Computed values

| formula | space group | theory | mean Bader basin volume (Ba) [Å³] | mean Bader basin volume (Mg) [Å³] | mean Bader basin volume (Ag) [Å³] | mean Bader basin volume (Ga) [Å³] |
|---|---|---|---|---|---|---|
| Ba2MgAg6Ga | R-3m | DFT-r2SCAN | 31.2 | 8.8 | 28.2 | 18.5 |